{"formula": "S9Sb8Se3", "sg": "P-1", "case": "Li(i)", "xc": "the study of a defect (r2SCAN+rVV10, against HSE06's band edges)", "defect formation energy (DFE) with E_F at the center of the band gap, under defect-favoring growth conditions [eV]": 0.33, "interstitial formation energy at mid-gap (elemental reference) [eV]": -1.78}
{"formula": "MgSe2Zn", "sg": "P-4m2", "case": "Cu(Zn)", "xc": "the study of a defect (r2SCAN+rVV10, against HSE06's band edges)", "defect formation energy (DFE) with E_F at the center of the band gap, under defect-favoring growth conditions [eV]": 0.43}
{"formula": "AlIn7Sb8", "sg": "F-43m", "case": "O(i)", "xc": "the study of a defect (r2SCAN+rVV10, against HSE06's band edges)", "defect formation energy (DFE) with E_F at the center of the band gap, under defect-favoring growth conditions [eV]": 2.92, "interstitial formation energy at mid-gap (elemental reference) [eV]": -2.37}
{"formula": "CuGaSeTe", "sg": "I212121", "case": "Bi(Se)", "xc": "the study of a defect (r2SCAN+rVV10, against HSE06's band edges)", "defect formation energy (DFE) with E_F at the center of the band gap, under defect-favoring growth conditions [eV]": 1.29}
{"formula": "β-triboron silicide", "case": "Be(Si)", "xc": "the study of a defect (r2SCAN, against HSE06's band edges)", "defect formation energy (DFE) with E_F at the center of the band gap, under defect-favoring growth conditions [eV]": 2.77}
{"formula": "Bi2Ca2O5", "sg": "P-1", "case": "P(Bi)", "xc": "the study of a defect (r2SCAN, against HSE06's band edges)", "defect formation energy (DFE) with E_F at the center of the band gap, under defect-favoring growth conditions [eV]": 1.34}
{"formula": "Bi2Ti4O11", "sg": "C2/c", "case": "Sn on Bi's site", "xc": "the study of a defect (r2SCAN, against HSE06's band edges)", "defect formation energy (DFE) with E_F at the center of the band gap, under defect-favoring growth conditions [eV]": 1.41}
{"formula": "tetragonal silicon(IV) sulfide", "sg": "I-42d", "case": "Pt(Si)", "xc": "the study of a defect (r2SCAN, against HSE06's band edges, with one trapped carrier's self-interaction removed)", "defect formation energy (DFE) with E_F at the center of the band gap, under defect-favoring growth conditions [eV]": 2.45}
{"formula": "MgGeSb2", "sg": "I-42d", "case": "V on Ge's site", "xc": "the study of a defect (r2SCAN+rVV10, against HSE06's band edges)", "defect formation energy (DFE) with E_F at the center of the band gap, under defect-favoring growth conditions [eV]": 1.28}
{"formula": "Ag5F8La", "sg": "I-4m2", "case": "Pb(La)", "xc": "the study of a defect (r2SCAN, against HSE06's band edges, with one trapped carrier's self-interaction removed)", "defect formation energy (DFE) with E_F at the center of the band gap, under defect-favoring growth conditions [eV]": -0.15, "defect formation energy E_f (most stable site, E_F at mid-gap, growth conditions favoring the defect) [eV]": -0.15}
{"formula": "gallium mononitride", "case": "Ti(Ga)", "xc": "the study of a defect (r2SCAN, against HSE06's band edges, with one trapped carrier's self-interaction removed)", "defect formation energy (DFE) with E_F at the center of the band gap, under defect-favoring growth conditions [eV]": 0.47}
{"formula": "GaIn3Sb4", "sg": "P-43m", "case": "Cl(i)", "xc": "the study of a defect (r2SCAN+rVV10, against HSE06's band edges)", "defect formation energy (DFE) with E_F at the center of the band gap, under defect-favoring growth conditions [eV]": 1.87, "interstitial formation energy at mid-gap (elemental reference) [eV]": 0.06}
{"formula": "PbFCl-type praseodymium oxide chloride", "case": "H(i)", "xc": "the study of a defect (r2SCAN+rVV10, against HSE06's band edges)", "defect formation energy (DFE) with E_F at the center of the band gap, under defect-favoring growth conditions [eV]": 1.36}
{"formula": "Na3LiHf2S6", "sg": "C2/m", "case": "C on S's site", "xc": "the study of a defect (r2SCAN, against HSE06's band edges)", "defect formation energy (DFE) with E_F at the center of the band gap, under defect-favoring growth conditions [eV]": 3.08}
{"formula": "B8 baria", "case": "F(i)", "xc": "the study of a defect (r2SCAN, against HSE06's band edges)", "defect formation energy (DFE) with E_F at the center of the band gap, under defect-favoring growth conditions [eV]": 1.12, "fluorine interstitial defect formation energy relative to the pure element, with the Fermi level at midgap [eV]": -2.96}
{"formula": "Cd7Te8Zn", "sg": "F-43m", "case": "Na(Cd)", "xc": "the study of a defect (r2SCAN+rVV10, against HSE06's band edges)", "defect formation energy (DFE) with E_F at the center of the band gap, under defect-favoring growth conditions [eV]": 0.56, "defect formation energy E_f (most stable site, E_F at mid-gap, growth conditions favoring the defect) [eV]": 0.56}
{"formula": "As4BeCdGe2", "sg": "I-4", "case": "Pd(i)", "xc": "the study of a defect (r2SCAN, against HSE06's band edges)", "defect formation energy (DFE) with E_F at the center of the band gap, under defect-favoring growth conditions [eV]": 1.70, "interstitial formation energy at mid-gap (elemental reference) [eV]": 0.96}
{"formula": "3C-SiC", "sg": "F-43m", "case": "Mn on Si's site", "xc": "the study of a defect (r2SCAN, against HSE06's band edges)", "defect formation energy (DFE) with E_F at the center of the band gap, under defect-favoring growth conditions [eV]": 2.09}
{"formula": "spinel ZnGa2O4", "sg": "Fd-3m", "case": "Ge on Ga's site", "xc": "the study of a defect (r2SCAN, against HSE06's band edges)", "defect formation energy (DFE) with E_F at the center of the band gap, under defect-favoring growth conditions [eV]": -1.15}
{"formula": "Bi3O6Sc", "sg": "R-3", "case": "Ga(i)", "xc": "the study of a defect (r2SCAN, against HSE06's band edges)", "defect formation energy (DFE) with E_F at the center of the band gap, under defect-favoring growth conditions [eV]": 1.95, "interstitial formation energy at mid-gap (elemental reference) [eV]": -0.14}
{"formula": "MoSe8W3", "sg": "P-6m2", "case": "Ta(W)", "xc": "the study of a defect (r2SCAN+rVV10, against HSE06's band edges)", "defect formation energy (DFE) with E_F at the center of the band gap, under defect-favoring growth conditions [eV]": -0.29}
{"formula": "scheelite-type BaMoO4", "sg": "I41/a", "case": "interstitial Li", "xc": "the study of a defect (r2SCAN, against HSE06's band edges, with one trapped carrier's self-interaction removed)", "defect formation energy (DFE) with E_F at the center of the band gap, under defect-favoring growth conditions [eV]": -0.52, "interstitial formation energy at mid-gap (elemental reference) [eV]": -2.04}
{"formula": "Be2GeP4Sn", "sg": "I-4", "case": "Co(Sn)", "xc": "the study of a defect (r2SCAN, against HSE06's band edges)", "defect formation energy (DFE) with E_F at the center of the band gap, under defect-favoring growth conditions [eV]": 1.80, "defect formation energy E_f (most stable site, E_F at mid-gap, growth conditions favoring the defect) [eV]": 1.80}
{"formula": "Hf2ON2", "sg": "P1", "case": "interstitial C", "xc": "the study of a defect (r2SCAN, against HSE06's band edges)", "defect formation energy (DFE) with E_F at the center of the band gap, under defect-favoring growth conditions [eV]": 2.50, "interstitial formation energy at mid-gap (elemental reference) [eV]": 2.50}